Calculated properties

Crystal  Symmetry  Case  Method  Remark  Fermi contact hyperfine constant of ⁷⁵As [MHz]  ⁷⁵As anisotropic hyperfine constant b (A∥ = a + 2b) [MHz]
zincblende gallium monoarsenide  F-43m  N in an interstitial position, charge 0, spin 1/2, about C2v symmetry, nucleus: As with 4 Ga at 2.43 to 2.46 Å, 3.67 Å from the atom with the most spin, mean of 4 alike  DD-PBE0 on HSE06 geometries  the isotropic part lacks core polarization  38.0  7.60